DFT results

Task: estimate the HSE06 with spin-orbit coupling result for rhombohedral germanium monoselenide in R3m.
Answer: excess of the least direct gap over the band gap by HSE06 with spin-orbit coupling 0.09 eV and narrowing of HSE06's band gap by spin-orbit coupling 0.06 eV